DFT results

Q: What does r2SCAN with a full core hole give for an O atom (neighbours Ga at 1.92 Å (which has 4 O), Ga at 2.00 Å (5 O), In at 2.32 Å (6 O), In at 2.34 Å (6 O); 2.5 Å from the defect) at an O vacancy (charge +2; the missing O was bonded to 3 In and 1 Ga; nearest metals In at 2.0 Å, In at 2.0 Å, Ga at 2.2 Å, In at 2.6 Å and Ga at 3.7 Å) in amorphous oxide of In and Ga in the atomic ratio 3:1 (smeared by 1 eV, energy axis anchored to the peak position measured for ZnO) (remark: not checked against measurements; a learned potential made the glass)?
A: The peak cross-section of the O K-edge absorption (1st of 2 peaks) is 1.22 Mb and the peak cross-section of the O K-edge absorption (2nd of 2 peaks) is 0.80 Mb.

Q: What does HSE06 on r2SCAN geometries give for an In atom (bonded to 6 O; 3.57 Å from the defect) at an O vacancy (charge 0; the missing O was bonded to 2 In and 2 Zn; nearest metals In at 1.4 Å, Zn at 1.7 Å, In at 2.6 Å, Zn at 2.7 Å and Zn at 3.0 Å) in amorphous oxide of In and Zn in the atomic ratio 1:1 (remark: such values missed their lab check, which had only other elements; a learned potential made the glass; it may ionize in a larger cell)?
A: The quadrupole coupling C_Q of ¹¹⁵In is -192 MHz.

Q: What does PW6B95-D3(BJ)//ωB97X-D3(BJ) give for a ligand-exchange intermediate for TiHBr3(g) + BH3(g) → TiH2Br2(g) + BH2Br(g) (spin singlet, original and newly formed bonds coexisting) (remark: not checked against measurements)?
A: The enthalpy at 298 K relative to the separated reactants is -102.4 kJ/mol.

Q: What does ωB97M-V/SMD//B3LYP-D4 give for the aqueous cleavage of the Ge-O bond of Ge(OGeH3)2(OH)-OGeH3 (a cluster model of GeO2) by water (3 further explicit waters, in pure water, associative path) (remark: this method missed its lab check)?
A: The gas-phase electronic part of the Gibbs energy barrier at 25 °C is -26.9 kJ/mol, the continuum solvation part of the Gibbs energy barrier at 25 °C is 37.7 kJ/mol, the zero-point part of the Gibbs energy barrier at 25 °C is 2.1 kJ/mol, the thermal enthalpy part of the Gibbs energy barrier at 25 °C is -5.5 kJ/mol and the entropic (-TΔS) part of the Gibbs energy barrier at 25 °C is 60.3 kJ/mol.

Q: What does r2SCAN+rVV10 give for Si on Ga's site in free-standing monolayer GaTe (remark: such values missed their lab check)?
A: The transition level above valence band (+1/0) is 1.38 eV, the transition level below conduction band (+1/0) is 0.46 eV, the transition level relative to the vacuum level (+1/0) is -4.15 eV, the transition level above valence band (0/-1) is 1.81 eV, the transition level below conduction band (0/-1) is 0.03 eV and the transition level relative to the vacuum level (0/-1) is -3.72 eV.

Q: What does RPBE ΔSCF on r2SCAN+rVV10 geometries give for a C atom (bonded to O and 2 C) of intact adsorbed hexafluoroacetylacetone (enol) on adsorbate-free Al (111) facet (adsorbate coverage of 0.91 per nm²) (remark: its lab check passed, but had no case like this)?
A: The core-level C 1s binding energy (from the Fermi level, calibrated to one measured line) is 285.93 eV.

Task: estimate the LAK on r2SCAN geometries result for an O atom (bonded to 1 In, 2 Ga and 1 Zn; 3.29 Å from the defect) at interstitial H (charge +1; as a hydroxyl; nearest metals In at 2.4 Å, In at 2.6 Å, Ga at 3.0 Å, In at 3.1 Å and In at 3.3 Å) in amorphous In-Ga-Zn oxide (In:Ga:Zn = 3:2:1) (remark: such values missed their lab check; a learned potential made the glass).
Answer: quadrupole coupling C_Q of ¹⁷O 3.52 MHz

Q: What does HISS give for H_i defect in amorphous In-Ti oxide, cation ratio In:Ti = 5:1 (remark: a learned potential made the glass; leaves out levels buried in the valence band)?
A: The standard deviation over sites of the filled Kohn-Sham level of H (charge -1) is 0.20 eV.

Q: What does rev-vdW-DF2 give for the reaction SiH3N(CH3)2* → N(CH3)2* + SiH3* on Si-terminated MnP-type RhSi(011) (axes b < a < c) precovered with 10.1 F per nm² (1.58 nm² surface supercell) (remark: this method missed its lab check on clean surfaces' barriers; the surface itself rearranges; the layer rearranges into a lower form than its reference; it may split as it lands; the layer has a lower arrangement that the search missed; the barrier may be far too high, as the path may not begin at the reactant's lowest pose; counts from the reactant's rearranged layer; the top may be too high, as its layer is in a higher form than the reactant's; may include a further rebuilding of the surface; only an estimate, as no saddle converged; further bonds break past the saddle)?
A: The activation barrier from the adsorbed reactant is 0.32 eV.

Task: estimate the LAK on r2SCAN geometries result for the metal atom (of those within 4 Å) whose 1s level changes most at an O vacancy (charge +2) in amorphous phase of In-Ga-Zn-O with 2:3:1 cation stoichiometry (remark: such values missed their lab check; a learned potential made the glass; some sites include a lasting rearrangement of the glass).
Answer: size of the quadrupole coupling C_Q of ⁷¹Ga (highest of 18 sites where that is Ga) 65.0 MHz and scatter (1σ) of the size of the quadrupole coupling C_Q of ⁷¹Ga (over 18 sites where that is Ga) 15.6 MHz

Q: What does transition-state theory on r2SCAN+rVV10 give for the reaction AsH3(g) → AsH2* + H* (dissociative adsorption; AsH2 goes to the Ga rest atom and H to the Ga adatom) at an adatom and the nearest rest atom (bare Ga and bare Ga) on 2×2 Ga adatom structure of clean GaN(0001) (surface cell area 1.05 nm²) (remark: this method missed its lab check on barriers)?
A: The log10 of the rate of crossing the barrier in s⁻¹ (from the gas at 1 Torr, per free site, 900 °C) is 4.5, the log10 of the rate of crossing the barrier in s⁻¹ (from the gas at 1 Torr, per free site, 1100 °C) is 4.3, the log10 of the rate constant of crossing the barrier in s⁻¹ (from the adsorbed state, 700 °C) is 10.4, the log10 of the rate constant of crossing the barrier in s⁻¹ (from the adsorbed state, 900 °C) is 10.8 and the log10 of the rate constant of crossing the barrier in s⁻¹ (from the adsorbed state, 1100 °C) is 11.1.

Task: estimate the r2SCAN meta-GGA result for an Ga atom inserted into amorphous Ni50Ta50 (starting positions at the largest voids, after relaxation, mean over sites) (remark: not checked against measurements; a learned potential made the glass; some hops end in hardly any well).
Answer: solution energy at the easiest hop's saddle (against bulk Ga) 1.35 eV